## trigonal CaLuNi₂As₂ (P3̄m1, trigonal)
DFT (r2SCAN) results
remark: doubtful
e-ph resistivity at 300 K (I ∥ c): 532.4 micro-ohm cm

## Zr4SnC2Se (P-6m2)
DFT (r2SCAN) results
remark: doubtful
e-ph resistivity at 300 K (I ∥ c): 104.1 micro-ohm cm

## tetragonal LaRuBN (P4/nmm, tetragonal)
DFT (r2SCAN) results
e-ph resistivity at 300 K (I ∥ c): 147.8 micro-ohm cm
electron mean free path (EMFP) at 300 K: 4.253 nm

## tetragonal Ti₃MoIn₂ (P4/mmm, tetragonal)
DFT (r2SCAN) results
remark: doubtful
e-ph resistivity at 300 K (I ∥ c): 246.9 micro-ohm cm